harmonic transition-state theory on r2SCAN+rVV10//rev-vdW-DF2 run on formation of SiBrI* and an adsorbed bromine atom from SiBr2I* on silicon-terminated C49-type TiSi2(021) (Miller indices for a < c < b) (remark: the same calculation in rev-vdW-DF2 missed its lab check on barriers; the surface itself rearranges; a bond is so stretched that an adsorbate may be little more than its pieces; the barrier may be far too high, as the path may not begin at the reactant's lowest pose) finished: log₁₀ of the forward rate constant k_f (s⁻¹) at 200 °C = 6.2, log₁₀ of the forward rate constant k_f (s⁻¹) at 300 °C = 7.4, log₁₀ of the forward rate constant k_f (s⁻¹) at 400 °C = 8.2
r2SCAN+rVV10 run on carbon-doped oxide (SiCOH) with one CH3 per Si (amorphous Si22C22O33H66 model), reaction Si-CH3 + H2O → Si-OH + CH4 of one molecule with one Si-CH3 bond, at one 1.84 Å bond picked as typical, with the attacked Si bonded to 3 O and 1 C, and the leaving C to 3 H and 1 Si at angles of 109°, 111° and 113° to the bond, at the transition state (remark: the glass is a bond-switching model) finished: Bader charge on the attacked Si atom = 3.19 e, Bader charge on the leaving C atom = -0.63 e, partial charge (Bader) on the molecule's O = -1.40 e, q_Bader(transferred H) = 0.48 e
RPBE//rev-vdW-DF2 run on the reaction COOH* → CO* + OH* on Co(0001) (remark: not checked against measurements) finished: reaction energy for separately adsorbed reactants and products = -0.93 eV
LAK on r2SCAN geometries run on amorphous In-Ga-Zn-O (In:Ga:Zn = 3:1:2), In atom (bonded to 6 O at 2.13 to 2.35 Å), defect-free, quenched sample 2 (remark: such values missed their lab check, which had only other elements; a learned potential made the glass) finished: QCC C_Q for In-115 = -142 MHz
PBEsol at r2SCAN's lattice run on diamond cubic Si (space group Fd-3m), Au on Si's site next to interstitial O, charge 0, Cs symmetry finished: average distance between the defect O and its 2 neighbouring Si atoms in a supercell of 64 lattice sites sampled at a single k-point = 1.642 Å
r2SCAN+rVV10 run on freestanding (111)-oriented film of R3-phase HfO2 (5 cation layers thick), indexed on a 5.1 × 5.1 × 5.1 Å cell, bare, faces named by its polarization as cut (remark: not checked against measurements; the film left that phase as it relaxed, and what it became depends on the search; the k-mesh can miss a band edge) finished: ionisation potential at the positive polar surface = 5.02 eV, ionization potential of the negatively polarized surface = 7.29 eV, electron affinity (EA) on the face with positive polarisation charge = 2.14 eV, depth of the conduction band minimum below the vacuum level of the negative polar face = 4.40 eV, calculated bandgap energy (counting any surface states) = 2.89 eV
CCSD(T)//ωB97X-D3(BJ) run on gas-phase ion-pair formation e⁻ + B(OMe) → B⁺ + OCH3⁻ + e⁻ (remark: not checked against measurements) finished: thermodynamic threshold energy at 0 K = 12.90 eV
LAK run on O_i in a stack of amorphous Al2O3 between Mo(110) electrodes at 6.2 excess O per square nanometre, 1.4 Å from the electrode's outer plane at interface 1, 8.9×10¹³ per cm² (remark: one site in one model; the defect moves or rebonds away from this site; only its sign was checked against measurements) finished: ΔΦ_e, positive for increasing effective work function = 0.32 eV